Calculated properties

compound & method & structural energy difference relative to the P1 form [meV per atom] \\
\hline
low cristobalite (SiO2) & PET-OMat-S (machine-learned potential) & -38.36 \\